Relaxed structures from a DFT study of Sn on Si's site at the Frank partial of vacancy type in Si (Fd-3m)

They can include metastable forms and reference structures, such as a clean host or a free molecule. Learned potentials proposed many of the starting structures, and made any amorphous part.

The defect in the dipole's cell (Si615Sn), relaxed in r2SCAN:
616
Lattice="21.269 -20.057 -2.2998 19.0102 20.057 1.6686 0 0 15.3992" pbc="T T T"
Si 31.866 -7.052 -0.558
Si 34.042 -6.045 -0.589
Si 34.054 -3.649 -0.614
Si 29.596 -3.142 -0.612
Si 36.288 -2.786 -0.622
Si 23.001 -13.382 -0.362
Si 23.031 -11.031 -0.366
Si 29.719 -10.596 -0.448
Si 25.26 -10.159 -0.396
Si 25.293 -7.8 -0.396
Si 20.738 -7.298 -0.358
Si 27.487 -6.804 -0.439
Si 20.729 -4.991 -0.352
Si 27.521 -4.43 -0.429
Si 22.93 -4.216 -0.361
Si 18.592 -1.135 -0.366
Si 18.443 -17.275 -0.339
Si 20.716 -16.522 -0.347
Si 20.745 -14.172 -0.342
Si 16.188 -13.322 -0.304
Si 16.202 -10.96 -0.295
Si 18.483 -10.341 -0.33
Si 18.498 -8.022 -0.337
Si 14.019 -6.884 -0.294
Si 14.035 -4.55 -0.33
Si 16.34 -4.171 -0.345
Si 22.752 -1.937 -0.294
Si 11.761 -9.718 -0.196
Si 11.73 -7.33 -0.165
Si 24.861 -1.119 -0.211
Si 24.838 1.148 -0.169
Si 7.361 -6.055 -0.085
Si 7.394 -3.637 -0.044
Si 9.663 -2.888 -0.048
Si 2.823 -0.38 0.042
Si 27.112 1.382 0.048
Si 7.314 0.439 0.129
Si 9.549 -0.35 0.24
Si 30.742 0.362 1.08
Si 32.977 -0.424 1.19
Si 30.742 -3.89 1.317
Si 32.919 -2.863 1.307
Si 13.178 -1.37 1.277
Si 39.708 -0.377 1.303
Si 37.461 0.397 1.279
Si 30.726 -6.321 1.367
Si 15.456 -1.137 1.435
Si 30.622 2.909 1.371
Si 32.891 3.655 1.365
Si 32.924 6.075 1.406
Si 26.373 -13.254 1.536
Si 26.401 -10.878 1.524
Si 28.581 -9.88 1.484
Si 28.619 -7.491 1.478
Si 24.126 -7.137 1.537
Si 26.327 -3.876 1.517
Si 15.425 1.128 1.533
Si 28.555 7.352 1.483
Si 28.522 9.739 1.515
Si 21.866 -17.285 1.575
Si 24.123 -16.487 1.568
Si 17.322 -14.124 1.613
Si 24.145 -14.124 1.56
Si 19.599 -13.422 1.588
Si 19.626 -11.084 1.59
Si 21.88 -10.315 1.563
Si 15.114 -10.092 1.638
Si 21.899 -7.983 1.563
Si 15.11 -7.749 1.625
Si 17.399 -7.241 1.591
Si 17.418 -4.943 1.581
Si 24.126 -4.81 1.554
Si 19.636 -4.226 1.576
Si 12.967 -3.658 1.594
Si 19.609 -1.919 1.569
Si 21.754 -1.148 1.629
Si 17.532 1.951 1.608
Si 23.744 1.987 1.622
Si 23.933 4.239 1.636
Si 26.267 6.895 1.617
Si 24.083 10.979 1.616
Si 24.097 13.341 1.624
Si 12.842 -10.642 1.711
Si 26.091 -1.594 1.704
Si 21.642 1.152 1.657
Si 17.354 4.23 1.679
Si 12.772 4.423 1.739
Si 26.251 4.556 1.652
Si 19.554 5.01 1.668
Si 19.546 7.317 1.676
Si 14.991 7.81 1.714
Si 21.784 8.045 1.656
Si 15.025 10.17 1.715
Si 21.8 10.363 1.651
Si 17.252 11.046 1.686
Si 17.283 13.398 1.682
Si 19.538 14.191 1.662
Si 19.568 16.541 1.668
Si 21.841 17.293 1.661
Si 8.415 -7.001 1.823
Si 10.659 -6.372 1.786
Si 10.663 -3.953 1.835
Si 12.802 6.801 1.754
Si 10.569 10.6 1.767
Si 3.98 -3.551 1.91
Si 6.25 -2.803 1.899
Si 3.998 2.802 1.943
Si 10.693 3.145 1.932
Si 6.233 3.661 1.934
Si 6.243 6.056 1.909
Si 8.422 7.056 1.877
Si 6.198 -0.389 2.028
Si 27.711 0.114 2.022
Si 3.962 0.408 1.979
Si 10.565 0.679 2.221
Si 29.742 -0.694 2.942
Si 12.602 -0.121 3.144
Si 34.087 0.404 3.144
Si 34.054 -3.65 3.235
Si 29.602 -3.153 3.239
Si 36.287 -2.786 3.227
Si 36.323 -0.392 3.192
Si 31.866 -7.052 3.292
Si 34.042 -6.045 3.261
Si 34.033 2.819 3.273
Si 36.303 3.569 3.261
Si 29.635 3.999 3.332
Si 31.878 7.03 3.348
Si 29.718 -10.596 3.402
Si 27.485 -6.796 3.416
Si 27.516 -4.419 3.429
Si 16.453 -1.899 3.38
Si 29.635 6.411 3.384
Si 18.443 -17.276 3.511
Si 20.716 -16.522 3.503
Si 20.745 -14.172 3.508
Si 23.001 -13.382 3.488
Si 16.187 -13.324 3.547
Si 23.031 -11.03 3.484
Si 18.481 -10.345 3.52
Si 25.26 -10.158 3.455
Si 18.494 -8.028 3.513
Si 25.293 -7.799 3.455
Si 20.732 -7.307 3.492
Si 20.72 -5.004 3.497
Si 14.037 -4.549 3.52
Si 16.342 -4.169 3.506
Si 22.917 -4.231 3.488
Si 18.596 -1.134 3.485
Si 18.541 1.166 3.537
Si 14.215 1.583 3.451
Si 25.177 7.768 3.545
Si 25.174 10.114 3.533
Si 27.447 10.668 3.46
Si 16.2 -10.962 3.555
Si 14.02 -6.883 3.556
Si 22.747 -1.953 3.559
Si 24.889 -1.251 3.633
Si 20.684 1.943 3.601
Si 27.34 3.675 3.582
Si 13.971 3.87 3.639
Si 20.645 4.248 3.592
Si 16.16 4.823 3.614
Si 22.863 4.962 3.589
Si 16.158 7.15 3.631
Si 22.886 7.262 3.579
Si 18.384 7.999 3.606
Si 18.404 10.332 3.606
Si 13.884 10.889 3.645
Si 20.657 11.104 3.58
Si 13.912 13.266 3.633
Si 20.684 13.442 3.582
Si 16.139 14.14 3.61
Si 22.962 14.142 3.558
Si 16.161 16.503 3.603
Si 18.418 17.303 3.596
Si 11.762 -9.717 3.654
Si 11.731 -7.329 3.686
Sn 24.822 1.214 3.726
Si 11.667 7.495 3.69
Si 11.705 9.885 3.685
Si 7.361 -6.055 3.765
Si 7.394 -3.637 3.806
Si 9.663 -2.888 3.801
Si 9.548 3.893 3.85
Si 9.562 6.324 3.8
Si 2.823 -0.38 3.892
Si 0.577 0.395 3.868
Si 27.314 1.377 3.917
Si 7.367 2.875 3.862
Si 7.314 0.439 3.979
Si 9.548 -0.35 4.089
Si 30.737 0.353 4.931
Si 32.973 -0.428 5.044
Si 13.177 -1.37 5.126
Si 37.461 0.397 5.129
Si 30.727 -6.323 5.22
Si 30.745 -3.894 5.172
Si 32.921 -2.865 5.158
Si 39.707 -0.376 5.153
Si 30.619 2.904 5.212
Si 32.888 3.654 5.213
Si 28.582 -9.88 5.334
Si 28.62 -7.492 5.329
Si 15.455 -1.137 5.284
Si 32.923 6.074 5.256
Si 28.556 7.353 5.336
Si 21.866 -17.285 5.425
Si 24.123 -16.487 5.418
Si 24.145 -14.124 5.41
Si 19.599 -13.422 5.438
Si 26.373 -13.255 5.386
Si 19.625 -11.084 5.44
Si 26.401 -10.878 5.374
Si 21.88 -10.315 5.414
Si 21.899 -7.983 5.413
Si 17.397 -7.242 5.441
Si 24.126 -7.137 5.388
Si 17.419 -4.944 5.432
Si 24.127 -4.809 5.402
Si 19.637 -4.225 5.426
Si 26.328 -3.876 5.391
Si 12.967 -3.658 5.444
Si 19.612 -1.917 5.419
Si 15.423 1.128 5.38
Si 28.523 9.74 5.368
Si 17.322 -14.124 5.463
Si 15.11 -10.097 5.488
Si 15.108 -7.752 5.475
Si 21.757 -1.145 5.482
Si 17.53 1.952 5.456
Si 17.354 4.231 5.53
Si 23.933 4.238 5.543
Si 26.25 4.562 5.503
Si 19.553 5.01 5.522
Si 26.267 6.899 5.464
Si 19.546 7.317 5.527
Si 21.784 8.046 5.507
Si 21.8 10.363 5.499
Si 17.252 11.046 5.535
Si 24.083 10.979 5.466
Si 24.097 13.341 5.474
Si 17.283 13.399 5.532
Si 19.538 14.191 5.511
Si 19.567 16.541 5.518
Si 21.841 17.293 5.51
Si 12.837 -10.649 5.561
Si 10.659 -6.371 5.636
Si 26.093 -1.593 5.578
Si 21.665 1.155 5.553
Si 12.772 4.424 5.588
Si 12.802 6.801 5.603
Si 14.991 7.811 5.563
Si 15.025 10.17 5.564
Si 10.568 10.601 5.616
Si 8.416 -6.999 5.673
Si 10.663 -3.952 5.684
Si 6.25 -2.803 5.748
Si 8.421 7.056 5.726
Si 3.98 -3.551 5.759
Si 3.961 0.409 5.828
Si 23.758 1.996 5.8
Si 3.998 2.802 5.793
Si 10.692 3.146 5.781
Si 6.232 3.662 5.784
Si 6.243 6.056 5.758
Si 6.197 -0.389 5.878
Si 27.713 0.112 5.9
Si 10.565 0.679 6.071
Si 29.743 -0.686 6.815
Si 36.324 -0.392 7.043
Si 12.601 -0.122 6.993
Si 34.088 0.403 6.993
Si 31.867 -7.053 7.144
Si 34.042 -6.046 7.111
Si 34.055 -3.651 7.087
Si 29.604 -3.149 7.091
Si 36.288 -2.786 7.078
Si 34.033 2.818 7.121
Si 36.303 3.569 7.111
Si 16.45 -1.901 7.23
Si 29.624 3.969 7.183
Si 29.626 6.39 7.234
Si 31.869 7.019 7.197
Si 23.001 -13.382 7.338
Si 23.031 -11.031 7.334
Si 29.719 -10.597 7.253
Si 25.26 -10.159 7.305
Si 25.293 -7.8 7.305
Si 20.738 -7.298 7.342
Si 27.488 -6.804 7.271
Si 20.73 -4.991 7.347
Si 27.524 -4.431 7.288
Si 22.932 -4.216 7.337
Si 18.592 -1.135 7.334
Si 14.214 1.584 7.3
Si 27.448 10.67 7.311
Si 18.443 -17.276 7.36
Si 20.716 -16.522 7.353
Si 20.745 -14.172 7.358
Si 16.187 -13.323 7.396
Si 16.201 -10.961 7.404
Si 18.482 -10.341 7.37
Si 18.498 -8.023 7.363
Si 14.019 -6.885 7.405
Si 14.035 -4.551 7.37
Si 16.34 -4.171 7.356
Si 22.755 -1.936 7.412
Si 18.513 1.165 7.395
Si 27.32 3.674 7.429
Si 20.645 4.248 7.445
Si 22.879 7.292 7.442
Si 25.176 7.773 7.396
Si 25.175 10.117 7.383
Si 20.656 11.104 7.43
Si 20.684 13.443 7.431
Si 22.962 14.142 7.407
Si 18.418 17.304 7.445
Si 11.761 -9.719 7.504
Si 11.73 -7.331 7.535
Si 24.864 -1.116 7.483
Si 20.649 1.939 7.461
Si 13.97 3.87 7.488
Si 16.158 4.824 7.464
Si 22.854 5.002 7.458
Si 16.157 7.151 7.48
Si 11.667 7.496 7.54
Si 18.383 8 7.456
Si 11.705 9.885 7.535
Si 18.403 10.333 7.456
Si 13.883 10.89 7.494
Si 13.912 13.266 7.483
Si 16.138 14.14 7.459
Si 16.161 16.504 7.452
Si 7.361 -6.054 7.615
Si 24.839 1.147 7.633
Si 9.562 6.324 7.649
Si 7.394 -3.636 7.656
Si 9.663 -2.887 7.651
Si 2.823 -0.379 7.742
Si 0.577 0.395 7.717
Si 27.119 1.384 7.748
Si 7.367 2.875 7.712
Si 9.548 3.893 7.699
Si 7.313 0.439 7.828
Si 9.546 -0.35 7.938
Si 30.746 0.357 8.787
Si 32.978 -0.428 8.896
Si 30.743 -3.891 9.024
Si 32.921 -2.865 9.009
Si 13.174 -1.371 8.975
Si 39.708 -0.376 9.003
Si 37.462 0.397 8.979
Si 30.727 -6.322 9.071
Si 15.452 -1.137 9.134
Si 30.622 2.902 9.067
Si 32.89 3.652 9.064
Si 32.923 6.072 9.106
Si 26.373 -13.255 9.236
Si 26.401 -10.879 9.224
Si 28.583 -9.884 9.186
Si 28.623 -7.496 9.182
Si 24.127 -7.136 9.237
Si 26.317 -3.861 9.229
Si 15.411 1.128 9.236
Si 28.554 7.348 9.184
Si 28.523 9.737 9.216
Si 21.866 -17.285 9.275
Si 24.124 -16.487 9.268
Si 17.322 -14.124 9.313
Si 24.145 -14.124 9.26
Si 19.599 -13.421 9.288
Si 19.626 -11.083 9.29
Si 21.88 -10.314 9.263
Si 15.11 -10.098 9.337
Si 21.9 -7.981 9.262
Si 15.107 -7.753 9.325
Si 17.397 -7.243 9.291
Si 17.418 -4.945 9.281
Si 24.126 -4.809 9.253
Si 19.636 -4.226 9.275
Si 12.965 -3.659 9.293
Si 19.605 -1.92 9.268
Si 21.747 -1.147 9.331
Si 17.515 1.953 9.313
Si 26.265 6.902 9.315
Si 24.082 10.981 9.316
Si 24.097 13.343 9.324
Si 12.837 -10.65 9.41
Si 26.073 -1.573 9.416
Si 21.687 1.153 9.382
Si 17.351 4.233 9.38
Si 23.942 4.192 9.365
Si 12.771 4.424 9.437
Si 26.248 4.567 9.352
Si 19.551 5.012 9.371
Si 19.543 7.319 9.378
Si 14.99 7.812 9.413
Si 21.778 8.06 9.366
Si 15.024 10.171 9.414
Si 21.797 10.374 9.355
Si 17.251 11.048 9.385
Si 17.283 13.4 9.381
Si 19.537 14.193 9.36
Si 19.567 16.542 9.367
Si 21.841 17.294 9.36
Si 8.415 -7.001 9.523
Si 10.659 -6.373 9.485
Si 10.662 -3.954 9.534
Si 23.828 1.921 9.51
Si 12.801 6.802 9.452
Si 10.569 10.599 9.467
Si 3.98 -3.55 9.609
Si 6.251 -2.802 9.598
Si 3.998 2.802 9.643
Si 10.692 3.145 9.63
Si 6.233 3.661 9.634
Si 6.244 6.056 9.608
Si 8.422 7.056 9.576
Si 6.198 -0.389 9.728
Si 27.687 0.133 9.731
Si 3.962 0.409 9.678
Si 10.561 0.679 9.918
Si 29.723 -0.671 10.652
Si 12.593 -0.127 10.843
Si 34.091 0.404 10.844
Si 34.055 -3.65 10.937
Si 29.595 -3.14 10.938
Si 36.289 -2.786 10.928
Si 36.326 -0.392 10.893
Si 31.867 -7.053 10.994
Si 34.043 -6.046 10.961
Si 34.035 2.819 10.972
Si 36.304 3.569 10.961
Si 29.622 3.968 11.035
Si 31.868 7.018 11.047
Si 29.721 -10.601 11.102
Si 27.485 -6.795 11.115
Si 27.514 -4.416 11.129
Si 16.448 -1.901 11.079
Si 29.625 6.389 11.084
Si 18.444 -17.275 11.21
Si 20.717 -16.521 11.202
Si 20.745 -14.171 11.208
Si 23.001 -13.382 11.188
Si 16.187 -13.323 11.246
Si 23.032 -11.03 11.183
Si 18.483 -10.341 11.22
Si 25.261 -10.158 11.154
Si 18.498 -8.023 11.213
Si 25.294 -7.798 11.154
Si 20.737 -7.297 11.192
Si 20.729 -4.991 11.197
Si 14.035 -4.55 11.219
Si 16.34 -4.171 11.205
Si 22.93 -4.215 11.187
Si 18.59 -1.135 11.183
Si 18.531 1.165 11.234
Si 14.199 1.583 11.151
Si 25.176 7.772 11.245
Si 25.173 10.117 11.232
Si 27.447 10.668 11.159
Si 16.201 -10.961 11.254
Si 14.019 -6.884 11.255
Si 22.752 -1.935 11.259
Si 24.862 -1.117 11.336
Si 20.672 1.938 11.296
Si 27.318 3.672 11.277
Si 13.967 3.871 11.338
Si 20.646 4.245 11.291
Si 16.155 4.826 11.314
Si 22.864 4.968 11.287
Si 16.155 7.153 11.33
Si 22.885 7.267 11.278
Si 18.38 8.003 11.306
Si 18.402 10.335 11.306
Si 13.884 10.889 11.345
Si 20.652 11.115 11.28
Si 13.913 13.266 11.334
Si 20.682 13.45 11.282
Si 16.139 14.14 11.31
Si 22.962 14.144 11.257
Si 16.162 16.503 11.302
Si 18.419 17.304 11.295
Si 11.761 -9.719 11.353
Si 11.73 -7.331 11.385
Si 24.832 1.15 11.432
Si 11.667 7.495 11.39
Si 11.706 9.884 11.386
Si 7.361 -6.054 11.464
Si 7.394 -3.636 11.506
Si 9.663 -2.888 11.501
Si 9.549 3.891 11.549
Si 9.563 6.322 11.499
Si 2.824 -0.379 11.591
Si 0.578 0.395 11.567
Si 27.109 1.383 11.596
Si 7.368 2.875 11.562
Si 7.313 0.439 11.679
Si 9.548 -0.349 11.789
Si 30.738 0.36 12.632
Si 32.974 -0.426 12.742
Si 13.174 -1.371 12.827
Si 37.464 0.398 12.829
Si 30.726 -6.319 12.918
Si 30.741 -3.886 12.869
Si 32.92 -2.864 12.858
Si 39.71 -0.376 12.853
Si 30.622 2.902 12.918
Si 32.89 3.653 12.914
Si 28.583 -9.883 13.031
Si 28.622 -7.495 13.024
Si 15.452 -1.138 12.983
Si 32.923 6.072 12.955
Si 28.554 7.348 13.034
Si 21.866 -17.285 13.125
Si 24.124 -16.487 13.117
Si 24.145 -14.124 13.109
Si 19.599 -13.421 13.137
Si 26.373 -13.255 13.085
Si 19.626 -11.082 13.139
Si 26.401 -10.879 13.073
Si 21.88 -10.314 13.113
Si 21.899 -7.982 13.112
Si 17.397 -7.243 13.14
Si 24.127 -7.136 13.087
Si 17.417 -4.945 13.13
Si 24.125 -4.809 13.102
Si 19.635 -4.226 13.125
Si 26.316 -3.862 13.078
Si 12.965 -3.659 13.143
Si 19.603 -1.92 13.117
Si 15.411 1.128 13.075
Si 17.514 1.953 13.146
Si 28.523 9.737 13.066
Si 17.322 -14.123 13.162
Si 15.11 -10.097 13.187
Si 15.107 -7.753 13.174
Si 21.746 -1.148 13.178
Si 21.685 1.152 13.228
Si 17.351 4.233 13.227
Si 23.942 4.192 13.21
Si 26.249 4.566 13.2
Si 19.551 5.012 13.217
Si 26.265 6.901 13.164
Si 19.543 7.319 13.224
Si 21.778 8.058 13.197
Si 21.797 10.373 13.195
Si 17.251 11.048 13.236
Si 24.083 10.981 13.165
Si 24.097 13.343 13.174
Si 17.283 13.4 13.232
Si 19.537 14.193 13.213
Si 19.568 16.542 13.219
Si 21.841 17.294 13.21
Si 12.837 -10.649 13.26
Si 10.659 -6.372 13.335
Si 26.07 -1.576 13.268
Si 23.828 1.92 13.313
Si 12.771 4.424 13.289
Si 12.802 6.801 13.303
Si 14.99 7.811 13.264
Si 15.024 10.171 13.265
Si 10.569 10.599 13.317
Si 8.415 -6.999 13.372
Si 10.662 -3.953 13.384
Si 6.251 -2.803 13.448
Si 8.423 7.053 13.426
Si 3.98 -3.551 13.46
Si 3.962 0.408 13.529
Si 3.998 2.802 13.493
Si 10.692 3.145 13.482
Si 6.233 3.661 13.484
Si 6.244 6.055 13.458
Si 6.198 -0.389 13.578
Si 27.685 0.13 13.579
Si 10.565 0.68 13.771
Si 29.723 -0.672 14.5
Si 36.326 -0.392 14.741
Si 12.602 -0.122 14.694
Si 34.091 0.405 14.691
Si 34.035 2.819 14.822
Si 36.305 3.57 14.81
Si 16.45 -1.901 14.929
Si 29.624 3.97 14.885
Si 29.625 6.39 14.934
Si 31.869 7.019 14.897
Si 14.215 1.583 15.003
Si 27.447 10.67 15.008
Si 18.509 1.165 15.072
Si 20.643 1.941 15.126
Si 27.321 3.671 15.125
Si 20.645 4.249 15.138
Si 22.855 4.999 15.116
Si 22.88 7.289 15.115
Si 25.177 7.771 15.095
Si 25.175 10.116 15.082
Si 20.657 11.104 15.13
Si 20.684 13.442 15.132
Si 22.962 14.142 15.107
Si 18.419 17.304 15.146
Si 13.97 3.869 15.189
Si 16.158 4.823 15.164
Si 16.158 7.15 15.181
Si 11.667 7.495 15.241
Si 18.383 8 15.155
Si 11.706 9.884 15.236
Si 18.403 10.332 15.155
Si 13.884 10.889 15.195
Si 13.913 13.266 15.184
Si 16.139 14.14 15.16
Si 16.162 16.503 15.153
Si 0.577 0.395 15.418
Si 7.368 2.875 15.412
Si 9.549 3.892 15.4
Si 9.562 6.322 15.35
